* Ti$_3$B$_2$ [P4/mbm]: DFT (r2SCAN) shear elastic modulus 137 GPa, Young's modulus (Y) 327 GPa
* Fe$_5$Ni$_7$ [C2/m]: DFT (r2SCAN) shear elastic modulus 67 GPa, Young's modulus (Y) 179 GPa
* La$_{10}$Se$_{19}$ [P4$_2$/n]: r2SCAN+rVV10 shear elastic modulus 38 GPa, Young's modulus (Y) 97 GPa
* KBa4O5 [Immm]: r2SCAN+rVV10 shear elastic modulus 24 GPa, Young's modulus (Y) 63 GPa
* Sc3Pt4Al7 [C2/m]: DFT (r2SCAN) shear elastic modulus 47 GPa, Young's modulus (Y) 127 GPa
* Sr2SiTe2S2 [P21/m]: r2SCAN+rVV10 shear elastic modulus 21 GPa, Young's modulus (Y) 52 GPa
* Hf5NiAs3 [P63/mcm]: DFT (r2SCAN) shear elastic modulus 73 GPa, Young's modulus (Y) 188 GPa
* Cd8Zn23FeTe32 [P-42m]: r2SCAN+rVV10 shear elastic modulus 21 GPa, Young's modulus (Y) 55 GPa
* Dy2Co2In [Cmmm]: DFT (r2SCAN) shear elastic modulus 40 GPa, Young's modulus (Y) 102 GPa
* Lu7Y8CuO16(O2)8 [P1]: DFT (r2SCAN) shear elastic modulus 62 GPa, Young's modulus (Y) 164 GPa
* Ta$_3$O$_6$N [Cm]: r2SCAN+rVV10 shear elastic modulus 82 GPa, Young's modulus (Y) 219 GPa
* Ni$_7$Zn$_6$Ge$_2$ [Fd-3m]: DFT (r2SCAN) shear elastic modulus 58 GPa, Young's modulus (Y) 155 GPa
* In$_7$Ga$_8$Al$_{16}$CrO$_{48}$ [C2]: DFT (r2SCAN) shear elastic modulus 66 GPa, Young's modulus (Y) 168 GPa
* Li5Ni9P7 [P-6]: DFT (r2SCAN) shear elastic modulus 70 GPa, Young's modulus (Y) 180 GPa
* Ba$_2$Pt$_3$Ga$_5$ [Ibam]: DFT (r2SCAN) shear elastic modulus 32 GPa, Young's modulus (Y) 84 GPa
* Mg3BiSb [P3m1]: DFT (r2SCAN) shear elastic modulus 18 GPa, Young's modulus (Y) 47 GPa